Simulation summary

TaNb$_{2}$O$_{6}$(101) (No. 136), 8.6 Å film by DFT (r2SCAN) => WF 4.27 eV
SrPtAgGa2 (P4/nmm), (100) surface, 8.8 Å film by HSE12s => WF 3.61 eV
CaCuAl(100) (No. 139), 6.5 Å film by DFT (r2SCAN) => WF 3.37 eV
LaCuAlSi2 (I-4m2), (100) surface, 4.1 Å film by hybrid DFT (HSE06) => WF 3.86 eV